Simulation summary

Y2Mg2Ge3 (C2/m) / r2SCAN / average atomic basin volume of yttrium from Bader analysis 17.1 Å^3 / average atomic basin volume of magnesium from Bader analysis 6.9 Å^3 / average atomic basin volume of germanium from Bader analysis 37.6 Å^3
MnH₃C₇O₃ (P1̄, triclinic) / r²SCAN+rVV10 / average atomic basin volume of manganese from Bader analysis 9.2 Å^3 / average atomic basin volume of hydrogen from Bader analysis 6.0 Å^3 / average atomic basin volume of carbon from Bader analysis 10.3 Å^3 / average atomic basin volume of oxygen from Bader analysis 19.3 Å^3
La₃Ni₈Au (R3m, rhombohedral) / r2SCAN / average atomic basin volume of lanthanum from Bader analysis 18.7 Å^3 / average atomic basin volume of nickel from Bader analysis 13.6 Å^3 / average atomic basin volume of gold from Bader analysis 20.4 Å^3
Rb₂AgInCl₆ double perovskite / r²SCAN+rVV10 / average atomic basin volume of rubidium from Bader analysis 29.5 Å^3 / average atomic basin volume of silver from Bader analysis 17.7 Å^3 / average atomic basin volume of indium from Bader analysis 13.4 Å^3 / average atomic basin volume of chlorine from Bader analysis 30.9 Å^3
Sr2Zn3InAl4 (P-4m2) / r2SCAN / average atomic basin volume of strontium from Bader analysis 19.4 Å^3 / average atomic basin volume of zinc from Bader analysis 24.9 Å^3 / average atomic basin volume of indium from Bader analysis 29.1 Å^3 / average atomic basin volume of aluminum from Bader analysis 18.2 Å^3
CrFeP₂ (Pmn2₁, orthorhombic) / r2SCAN / average atomic basin volume of chromium from Bader analysis 9.1 Å^3 / average atomic basin volume of iron from Bader analysis 10.0 Å^3 / average atomic basin volume of phosphorus from Bader analysis 15.2 Å^3
Co₂Ga (Pnma, orthorhombic) / r2SCAN / average atomic basin volume of cobalt from Bader analysis 11.7 Å^3 / average atomic basin volume of gallium from Bader analysis 12.3 Å^3
Lu₇Te (Cmcm, orthorhombic) / r2SCAN / average atomic basin volume of lutetium from Bader analysis 27.0 Å^3 / average atomic basin volume of tellurium from Bader analysis 36.0 Å^3
Ca2Ni4Ge3As (P4mm) / r2SCAN / average atomic basin volume of calcium from Bader analysis 13.2 Å^3 / average atomic basin volume of nickel from Bader analysis 14.3 Å^3 / average atomic basin volume of germanium from Bader analysis 19.5 Å^3 / average atomic basin volume of arsenic from Bader analysis 21.4 Å^3
Na3NpHf2N6 (C2/m) / r2SCAN / average atomic basin volume of sodium from Bader analysis 8.4 Å^3 / average atomic basin volume of neptunium from Bader analysis 14.0 Å^3 / average atomic basin volume of hafnium from Bader analysis 10.9 Å^3 / average atomic basin volume of nitrogen from Bader analysis 16.1 Å^3
CaMgSn (P4/nmm, tetragonal) / r2SCAN / average atomic basin volume of calcium from Bader analysis 16.6 Å^3 / average atomic basin volume of magnesium from Bader analysis 8.0 Å^3 / average atomic basin volume of tin from Bader analysis 57.9 Å^3
BaZnIn (P6₃/mmc, hexagonal) / r2SCAN / average atomic basin volume of barium from Bader analysis 29.4 Å^3 / average atomic basin volume of zinc from Bader analysis 27.6 Å^3 / average atomic basin volume of indium from Bader analysis 36.4 Å^3
C₄H₁₄F₅InN₂ (Ibam, orthorhombic) / r²SCAN+rVV10 / average atomic basin volume of nitrogen from Bader analysis 12.1 Å^3 / average atomic basin volume of hydrogen from Bader analysis 4.8 Å^3 / average atomic basin volume of indium from Bader analysis 11.1 Å^3 / average atomic basin volume of carbon from Bader analysis 8.2 Å^3 / average atomic basin volume of fluorine from Bader analysis 16.2 Å^3
Na4BrCl3 (Pm-3m) / r2SCAN / average atomic basin volume of sodium from Bader analysis 9.3 Å^3 / average atomic basin volume of bromine from Bader analysis 39.8 Å^3 / average atomic basin volume of chlorine from Bader analysis 36.1 Å^3
LiCeZrN₃ (P2₁/m, monoclinic) / r2SCAN / average atomic basin volume of lithium from Bader analysis 3.4 Å^3 / average atomic basin volume of cerium from Bader analysis 17.1 Å^3 / average atomic basin volume of zirconium from Bader analysis 11.3 Å^3 / average atomic basin volume of nitrogen from Bader analysis 17.2 Å^3
Y2RhSi3 (P6/mmm) / r2SCAN / average atomic basin volume of yttrium from Bader analysis 15.2 Å^3 / average atomic basin volume of rhodium from Bader analysis 24.0 Å^3 / average atomic basin volume of silicon from Bader analysis 20.2 Å^3
Na3Li3Mn2(CO3)2(PO4)2 (P1) / r²SCAN+U / average atomic basin volume of sodium from Bader analysis 8.3 Å^3 / average atomic basin volume of lithium from Bader analysis 3.5 Å^3 / average atomic basin volume of manganese from Bader analysis 10.5 Å^3 / average atomic basin volume of carbon from Bader analysis 3.5 Å^3 / average atomic basin volume of phosphorus from Bader analysis 2.8 Å^3 / average atomic basin volume of oxygen from Bader analysis 15.9 Å^3
NaMn₃Br₈ (C2/m, monoclinic) / r²SCAN+U+rVV10 / average atomic basin volume of sodium from Bader analysis 8.5 Å^3 / average atomic basin volume of manganese from Bader analysis 11.9 Å^3 / average atomic basin volume of bromine from Bader analysis 34.8 Å^3
ScInTeSe (R3m) / r²SCAN+rVV10 / average atomic basin volume of scandium from Bader analysis 11.4 Å^3 / average atomic basin volume of indium from Bader analysis 28.8 Å^3 / average atomic basin volume of tellurium from Bader analysis 37.9 Å^3 / average atomic basin volume of selenium from Bader analysis 33.3 Å^3
K3Tl3ZnF8 (R-3m) / r2SCAN / average atomic basin volume of potassium from Bader analysis 19.2 Å^3 / average atomic basin volume of thallium from Bader analysis 29.2 Å^3 / average atomic basin volume of zinc from Bader analysis 8.9 Å^3 / average atomic basin volume of fluorine from Bader analysis 15.7 Å^3
Zr₆IrZn₃ (P2₁/m, monoclinic) / r2SCAN / average atomic basin volume of zirconium from Bader analysis 17.1 Å^3 / average atomic basin volume of iridium from Bader analysis 27.0 Å^3 / average atomic basin volume of zinc from Bader analysis 20.6 Å^3
Pt₂Se₃S (P3̄m1, trigonal) / r²SCAN+rVV10 / average atomic basin volume of platinum from Bader analysis 17.4 Å^3 / average atomic basin volume of selenium from Bader analysis 22.8 Å^3 / average atomic basin volume of sulfur from Bader analysis 20.7 Å^3
ZrPtCu₄ (F4̄3m, cubic) / r2SCAN / average atomic basin volume of zirconium from Bader analysis 12.8 Å^3 / average atomic basin volume of platinum from Bader analysis 20.6 Å^3 / average atomic basin volume of copper from Bader analysis 11.8 Å^3
Ti₃MoIn₂ (Cmmm, orthorhombic) / r2SCAN / average atomic basin volume of titanium from Bader analysis 12.1 Å^3 / average atomic basin volume of molybdenum from Bader analysis 22.9 Å^3 / average atomic basin volume of indium from Bader analysis 23.8 Å^3
La₂I₅ (P2₁/m, monoclinic) / r²SCAN+rVV10 / average atomic basin volume of lanthanum from Bader analysis 25.0 Å^3 / average atomic basin volume of iodine from Bader analysis 45.3 Å^3
La₅Ti₂O₁₂ (C2/m, monoclinic) / r2SCAN / average atomic basin volume of lanthanum from Bader analysis 18.8 Å^3 / average atomic basin volume of titanium from Bader analysis 7.0 Å^3 / average atomic basin volume of oxygen from Bader analysis 15.0 Å^3
AgGaSiO₄ (I4̄, tetragonal) / r2SCAN / average atomic basin volume of silver from Bader analysis 20.6 Å^3 / average atomic basin volume of gallium from Bader analysis 8.8 Å^3 / average atomic basin volume of silicon from Bader analysis 2.7 Å^3 / average atomic basin volume of oxygen from Bader analysis 16.0 Å^3
ZnGa₂Te₃S (P1, triclinic) / r²SCAN+rVV10 / average atomic basin volume of zinc from Bader analysis 16.1 Å^3 / average atomic basin volume of gallium from Bader analysis 16.6 Å^3 / average atomic basin volume of tellurium from Bader analysis 38.5 Å^3 / average atomic basin volume of sulfur from Bader analysis 29.2 Å^3
SrHgOSe (P63mc) / r2SCAN / average atomic basin volume of strontium from Bader analysis 19.2 Å^3 / average atomic basin volume of mercury from Bader analysis 25.4 Å^3 / average atomic basin volume of oxygen from Bader analysis 18.4 Å^3 / average atomic basin volume of selenium from Bader analysis 30.9 Å^3
Rh₄PtGa (Cmmm, orthorhombic) / r2SCAN / average atomic basin volume of rhodium from Bader analysis 14.2 Å^3 / average atomic basin volume of platinum from Bader analysis 16.9 Å^3 / average atomic basin volume of gallium from Bader analysis 10.6 Å^3
Cr₂Ti₄O₁₁ (P1̄, triclinic) / r²SCAN+U / average atomic basin volume of chromium from Bader analysis 7.7 Å^3 / average atomic basin volume of titanium from Bader analysis 6.8 Å^3 / average atomic basin volume of oxygen from Bader analysis 12.1 Å^3
KSc(SO4)2 (P-3m1) / r2SCAN / average atomic basin volume of potassium from Bader analysis 20.2 Å^3 / average atomic basin volume of scandium from Bader analysis 8.3 Å^3 / average atomic basin volume of sulfur from Bader analysis 3.5 Å^3 / average atomic basin volume of oxygen from Bader analysis 16.9 Å^3